Calculated properties

ordered Al$_{0.5}$In$_{0.5}$ (P4/mmm, tetragonal) by RPBE (remark: doubtful: the cell and its end members may not have kept one structure) → mixing energy relative to In and Al in the I4/mmm structure 195.7 meV per atom